First-principles data

Q: What does r²SCAN give for orthorhombic Ba2 F5 O8 Si2 Y3 in Pba2, no. 32?
A: The mean Bader basin volume (Ba) is 24.3 Å³, the mean Bader basin volume (Y) is 12.1 Å³, the mean Bader basin volume (Si) is 2.8 Å³, the mean Bader basin volume (O) is 15.3 Å³ and the mean Bader basin volume (F) is 14.6 Å³.

Q: What does r²SCAN give for Zr4ZnC2S in P-6m2?
A: The mean Bader basin volume (Zr) is 13.6 Å³, the mean Bader basin volume (Zn) is 25.2 Å³, the mean Bader basin volume (C) is 14.9 Å³ and the mean Bader basin volume (S) is 21.0 Å³.

Q: What does r²SCAN give for monoclinic Co1 La8 Ni2 in C2/m, no. 12?
A: The mean Bader basin volume (La) is 32.9 Å³, the mean Bader basin volume (Co) is 24.7 Å³ and the mean Bader basin volume (Ni) is 26.4 Å³.

Task: estimate the r²SCAN result for orthorhombic Co1 La2 in Pnma, no. 62.
Answer: mean Bader basin volume (La) 26.4 Å³ and mean Bader basin volume (Co) 26.7 Å³